r2SCAN+rVV10 gives hydroxylated β-Ga2O3(010) (starting terminal/bridging OH = 5.8/5.8 nm⁻²) with Cl substituting for OH at a coverage of 5.8 Cl nm⁻² (1.37 nm² cell) (remark: from a provisional projection) a mean Cl-Ga ICOHP (added Cl bonded to 1 Ga) of -6.17 eV and a mean Cl-Ga bond order ICOBI (added Cl bonded to 1 Ga) of 0.76.